First-principles data

amorphous In-Zn-O with In:Zn = 2:1, In atom (neighbours O at 2.01, 2.12, 2.34, 2.46 and 2.57 Å; H at 1.73 Å; nearest metal Zn at 3.09 Å; 1.73 Å from the defect) at interstitial H (charge -1; as H on metal; nearest metals In at 1.7 Å, Zn at 1.8 Å, In at 2.1 Å, In at 3.3 Å and In at 3.4 Å) by r²SCAN ΔSCF (remark: not checked against measurements; a learned potential made the glass; usually not the lowest form at this charge; without the cell's charged background, about 0.2 eV higher per unit of positive charge) => core-level In 3d binding-energy shift (relative to its element's mean in the defect-free film) -0.11 eV
amorphous InGaZnO4 of low density (5.24 g/cm³), metal with a share of the trapped electrons at an O vacancy holding one H (charge -1; with two electrons trapped on metals) by LAK ΔSCF on r²SCAN geometries (remark: not checked against measurements; a learned potential made the glass; without the cell's charged background, about 0.2 eV higher per unit of positive charge; some sites may ionize in a larger cell; some sites include a lasting rearrangement of the glass; most sites are probably less stable than at charge +1) => core-level In 3d binding-energy shift (relative to its element's mean in the defect-free film, mean over 28 sites where that is In) -0.44 eV, core-level In 3d binding-energy shift (relative to its element's mean in the defect-free film, lowest of 28 sites where that is In) -1.23 eV, core-level In 3d binding-energy shift (relative to its element's mean in the defect-free film, highest of 28 sites where that is In) 0.33 eV, core-level In 3d binding-energy shift (relative to its element's mean in the defect-free film, mean over the 12 sites where it's bonded to 4 O) -0.57 eV
In₂O₃ (amorphous), In atom (neighbours O at 2.08, 2.10, 2.14 and 2.30 Å; H at 1.88 Å; nearest metal In at 3.29 Å; 1.88 Å from the defect) at an O vacancy holding two H (charge +2; as one H on metal and a hydroxyl; the missing O was bonded to 3 In; nearest metals In at 2.2 Å, In at 2.3 Å, In at 2.4 Å, In at 3.2 Å and In at 3.2 Å) by LAK ΔSCF on r²SCAN geometries (remark: not checked against measurements; a learned potential made the glass; without the cell's charged background, about 0.2 eV higher per unit of positive charge) => core-level In 3d binding-energy shift (relative to its element's mean in the defect-free film) 0.35 eV
a-In–Ga–Zn–O with cation ratio In:Ga:Zn = 1:1:2, metal atom (of those within 4 Å) whose 1s level changes most at an O vacancy (charge +2) by r²SCAN ΔSCF (remark: not checked against measurements; a learned potential made the glass; without the cell's charged background, about 0.2 eV higher per unit of positive charge; most sites include a lasting rearrangement of the glass) => core-level In 3d binding-energy shift (relative to its element's mean in the defect-free film, mean over 7 sites where that is In) 0.23 eV, core-level In 3d binding-energy shift (relative to its element's mean in the defect-free film, lowest of 7 sites where that is In) -0.47 eV, core-level In 3d binding-energy shift (relative to its element's mean in the defect-free film, highest of 7 sites where that is In) 0.84 eV